First-principles data

Task: estimate the PBEsol+DMFT result for tetragonal Al5AgTi4 [P4/mmm, #123].
Answer: calculated Eg 0.00 eV

Q: What does HSE06 give for orthorhombic TaWTe4 [Cmm2, #35] (on the lattice of WTiTe4)?
A: The calculated Eg is 0.00 eV.

Task: estimate the rVV10 result for rhombohedral BiSnCu [R-3m, #166].
Answer: calculated Eg 0.00 eV

Task: estimate the HSE06 result for tetragonal SnPd2SrP [I4mm, #107].
Answer: calculated Eg 0.00 eV